At the r2SCAN level, O5 Sr2 Y2 in C2/m, No. 12 shows a magnetic moment of 0.0 μB/atom. At the r2SCAN level, the (110) surface of Cs3SiTe3 in C2/m (remark: may be polar) shows a surface energy of 0.2 J/m2.